PET-OMat-S (machine-learned potential) run on In2CoNiSb2 (R3m), +1% biaxial strain in the (10-10) plane, other dimensions held (remark: without LO-TO splitting) finished: highest optical phonon frequency at Γ = 177 cm-1
r²SCAN run on Li2BaHfO4 (I-42m) (remark: without LO-TO splitting) finished: highest optical phonon frequency at Γ = 693 cm-1
r2SCAN+rVV10 run on tetragonal MnWV2Ta2 (P4mm) finished: V/N = 14.7 Å3/atom
HSE06 run on tetragonal CuPdSrGe2 (I-4m2) finished: C33 = 124.0 GPa, C44 = 40.78 GPa, polycrystalline Poisson's ratio ν (Hill average) = 0.301, polycrystalline P-wave velocity = 4.350 km/s, transverse elastic wave velocity in the polycrystal = 2.319 km/s, Debye temperature from elastic wave velocities = 287.3 K
HSE12s run on hexagonal Cu4LaBa (P6/mmm) finished: theoretical energy band gap = 0.00 eV
PET-OMAD-S (machine-learned potential) run on monoclinic Sc3In2P2N3 (C2/m) finished: Voigt–Reuss–Hill shear modulus = 53.85 GPa, E_Hill = 136.2 GPa, maximum zone-centre vibrational frequency of the computational cell = 509.3 cm-1, polycrystalline Poisson's ratio ν (Hill average) = 0.264, polycrystalline P-wave velocity = 5.776 km/s, transverse elastic wave velocity in the polycrystal = 3.269 km/s
r2SCAN+D3(BJ)-ATM run on trigonal MgKSbCl6 (P312) finished: theoretical E_g^dir = 3.796 eV
PET-MAD-S 1.6 (machine-learned potential) run on W2IrRh (Cmmm) finished: min. optical phonon freq. at Γ (imag. as negative) = 62.72 cm-1